gaseous OsOCl3⁺, triplet, cation of: trichlorooxoosmium
functional: ωB97M-V//ωB97X-D3(BJ)
remark: the singlet is spin-contaminated, so the true gap is probably about twice this
singlet–triplet electronic energy gap (ES − ET): 0.22 eV

gaseous PdBr⁺, triplet, cation of: palladium monobromide
functional: r2SCAN-D4//ωB97X-D3(BJ)
remark: the singlet is spin-contaminated, so the true gap is probably about twice this
singlet–triplet electronic energy gap (ES − ET): 0.15 eV

gaseous TiOBr⁻, triplet, anion of: bromooxotitanium
functional: PBE0-D3(BJ)//ωB97X-D3(BJ)
remark: the singlet is spin-contaminated, so the true gap is probably about twice this
singlet–triplet electronic energy gap (ES − ET): 0.20 eV

gaseous WCl2Br⁺, triplet, cation of: bromodichlorotungsten
functional: ωB97M-V//ωB97X-D3(BJ)
remark: the singlet is spin-contaminated, so the true gap may differ much; a ground state's spin is unsure
singlet–triplet electronic energy gap (ES − ET): 0.03 eV

gaseous SOBr⁻, triplet, anion of: bromooxosulfur
functional: PBE0-D3(BJ)//ωB97X-D3(BJ)
remark: a ground state's spin is unsure
singlet–triplet electronic energy gap (ES − ET): 0.13 eV

gaseous RuEt⁻, triplet, anion of: ethylruthenium
functional: PBE0-D3(BJ)//ωB97X-D3(BJ)
remark: the singlet is spin-contaminated, so the true gap is probably about twice this
singlet–triplet electronic energy gap (ES − ET): 0.53 eV

gaseous OsOF3⁺, triplet, cation of: trifluorooxoosmium
functional: B2GP-PLYP-D3(BJ)//ωB97X-D3(BJ)
singlet–triplet electronic energy gap (ES − ET): 0.17 eV

gaseous Ni(OH)⁻, triplet, anion of: hydroxonickel
functional: B2GP-PLYP-D3(BJ)//ωB97X-D3(BJ)
remark: the singlet is spin-contaminated, so the true gap is probably about twice this; a ground state's spin is unsure
singlet–triplet electronic energy gap (ES − ET): -0.42 eV